{"formula": "Ni3O8", "sg": "R-3", "xc": "GGA-PBEsol", "remark": "not the ground state", "lowest optical phonon at the zone centre (negative if imaginary) [cm⁻¹]": 173.8}
{"formula": "Hf3Ba4O10", "sg": "I4/mmm", "case": "+0.75% shear strain between [100] and [001]", "xc": "GGA-PBEsol", "lowest optical phonon at the zone centre (negative if imaginary) [cm⁻¹]": 50.06}
{"formula": "A15 PtTa3", "xc": "MACE-MPA-0 (machine-learned potential)", "lowest optical phonon at the zone centre (negative if imaginary) [cm⁻¹]": 76.22}
{"formula": "ScCdS2", "sg": "R-3m", "xc": "DFT-LDA", "lowest optical phonon at the zone centre (negative if imaginary) [cm⁻¹]": 68.48}
{"formula": "ZnPt2Sc", "sg": "I4/mmm", "case": "-2.25% uniaxial strain along [100], other dimensions held", "xc": "HSE06 hybrid DFT", "lowest optical phonon at the zone centre (negative if imaginary) [cm⁻¹]": 106.8}
{"formula": "RhAg2CsF6", "sg": "R-3", "xc": "GGA-PBEsol", "lowest optical phonon at the zone centre (negative if imaginary) [cm⁻¹]": 41.12, "mean electronic relative permittivity": 3.299, "long-wavelength refractive index (mean over directions)": 1.816, "birefringence (extraordinary less ordinary index)": -0.023}
{"formula": "NbMo2C2", "sg": "R-3m", "xc": "GGA-PBEsol", "lowest optical phonon at the zone centre (negative if imaginary) [cm⁻¹]": 116.9, "resistivity from phonons at 300 K (in the basal plane) [μΩ cm]": 18.48, "resistivity from phonons at 300 K (along c) [μΩ cm]": 29.04, "electron-phonon coupling constant λ": 0.641, "electrons' mean free path at 300 K [nm]": 4.190}
{"formula": "Ga4P3As", "sg": "P3m1", "xc": "SevenNet-l3i5+D3(BJ) (machine-learned potential)", "lowest optical phonon at the zone centre (negative if imaginary) [cm⁻¹]": 52.88}
{"formula": "FeLaRa2O6", "sg": "Fm-3m", "xc": "r2SCAN meta-GGA", "remark": "not the ground state", "lowest optical phonon at the zone centre (negative if imaginary) [cm⁻¹]": 88.01}
{"formula": "W2Mo2Se7S", "sg": "Cm", "case": "-1.5% uniaxial strain along [001]", "xc": "GFN1-xTB (tight binding)", "remark": "doubtful: it relaxed to a cell whose proportions differ from the given one's by over 8%", "lowest optical phonon at the zone centre (negative if imaginary) [cm⁻¹]": 21.36}
{"formula": "Sn3GaAu4Mg4", "sg": "P-43m", "case": "on the lattice of Mg4Au4Al3Ga", "xc": "GGA-PBEsol", "lowest optical phonon at the zone centre (negative if imaginary) [cm⁻¹]": 66.80}
{"formula": "Al2InNAs2", "sg": "I-4m2", "case": "+3% biaxial strain in the (001) plane", "xc": "GGA-PBEsol", "lowest optical phonon at the zone centre (negative if imaginary) [cm⁻¹]": 56.95}
{"formula": "Hf2ZrS2Se4", "sg": "C2/m", "case": "-2% biaxial strain in the (001) plane", "xc": "PET-OMat-S+D3(BJ) (machine-learned potential)", "lowest optical phonon at the zone centre (negative if imaginary) [cm⁻¹]": 57.56}
{"formula": "Nb3MoS8", "sg": "R3m", "case": "+1.5% biaxial strain in the (0001) plane", "xc": "rVV10", "lowest optical phonon at the zone centre (negative if imaginary) [cm⁻¹]": 82.30}
{"formula": "TlSrSCl", "sg": "R3m", "xc": "PET-OMat-S (machine-learned potential)", "lowest optical phonon at the zone centre (negative if imaginary) [cm⁻¹]": 46.43, "mean lattice thermal conductivity at 300 K [W/(m K)]": 1.234, "lattice thermal conductivity across the c axis at 300 K [W/(m K)]": 1.696, "lattice thermal conductivity along the c axis at 300 K [W/(m K)]": 0.309, "mean lattice thermal conductivity at 300 K with a single isotope of each element [W/(m K)]": 1.237}
{"formula": "CuFr5O2Te", "sg": "P4/mmm", "case": "-3% biaxial strain in the (110) plane, other dimensions held", "xc": "HISS", "lowest optical phonon at the zone centre (negative if imaginary) [cm⁻¹]": 27.56}
{"formula": "MgTi3C", "sg": "Pm-3m", "case": "on the lattice of Ti3AlC", "xc": "r2SCAN meta-GGA", "lowest optical phonon at the zone centre (negative if imaginary) [cm⁻¹]": 228.2}
{"formula": "ZnHg4Se2Te3", "sg": "I-4m2", "case": "on the lattice of CdHg4Se2Te3", "xc": "GGA-PBEsol", "lowest optical phonon at the zone centre (negative if imaginary) [cm⁻¹]": 20.18}
{"formula": "IrLiRb2Cl6", "sg": "I4/m", "xc": "HSE06 hybrid DFT", "lowest optical phonon at the zone centre (negative if imaginary) [cm⁻¹]": 21.67}
{"formula": "Ac2MgO4", "sg": "I4/mmm", "xc": "N12", "lowest optical phonon at the zone centre (negative if imaginary) [cm⁻¹]": 61.93}
{"formula": "GaPt2Zr2Sb", "sg": "I-42d", "case": "at 2 GPa", "xc": "PET-MAD-S 1.6 (machine-learned potential)", "lowest optical phonon at the zone centre (negative if imaginary) [cm⁻¹]": 93.90}
{"formula": "Ag2CO3", "sg": "P21/m", "case": "at 10 GPa", "xc": "CAM-B3LYP", "lowest optical phonon at the zone centre (negative if imaginary) [cm⁻¹]": 24.97}
{"formula": "NbNa3Se4", "sg": "I-43m", "xc": "GGA-PBEsol", "lowest optical phonon at the zone centre (negative if imaginary) [cm⁻¹]": 67.80, "birefringence (extraordinary less ordinary index)": 0.000}
{"formula": "Al2In3P4Sb", "sg": "Imm2", "case": "+1.6% uniaxial strain along [100], other dimensions held", "xc": "GGA-PBEsol", "lowest optical phonon at the zone centre (negative if imaginary) [cm⁻¹]": 42.14}
{"formula": "Mg8SeSTe6", "sg": "Pm", "case": "-2% uniaxial strain along [010]", "xc": "GGA-PBEsol", "lowest optical phonon at the zone centre (negative if imaginary) [cm⁻¹]": 36.19}
{"formula": "Cu4PdYb", "sg": "F-43m", "xc": "r2SCAN meta-GGA", "lowest optical phonon at the zone centre (negative if imaginary) [cm⁻¹]": 96.68}
{"formula": "germanium monotelluride", "sg": "Cmcm", "xc": "rVV10", "lowest optical phonon at the zone centre (negative if imaginary) [cm⁻¹]": 27.49}
{"formula": "CN", "sg": "Pnnm", "xc": "GGA-PBEsol", "lowest optical phonon at the zone centre (negative if imaginary) [cm⁻¹]": 288.6, "mean lattice thermal conductivity at 300 K [W/(m K)]": 481.4, "mean lattice thermal conductivity at 300 K with a single isotope of each element [W/(m K)]": 491.6}
{"formula": "AlS", "sg": "P63/mmc", "case": "at 1.5 GPa", "xc": "r2SCAN+D3(BJ)", "lowest optical phonon at the zone centre (negative if imaginary) [cm⁻¹]": 39.20}
{"formula": "Ra2SeF2", "sg": "I4/mmm", "xc": "GGA-PBEsol", "lowest optical phonon at the zone centre (negative if imaginary) [cm⁻¹]": 56.39, "mean electronic relative permittivity": 4.191, "long-wavelength refractive index (mean over directions)": 2.047, "birefringence (extraordinary less ordinary index)": -0.159}
{"formula": "MoHfGe", "sg": "Pnma", "case": "+1% uniaxial strain along [010]", "xc": "GGA-PBEsol", "lowest optical phonon at the zone centre (negative if imaginary) [cm⁻¹]": 83.80}
{"formula": "Ca2GeS3", "sg": "P-3m1", "xc": "r2SCAN meta-GGA", "lowest optical phonon at the zone centre (negative if imaginary) [cm⁻¹]": -53.28}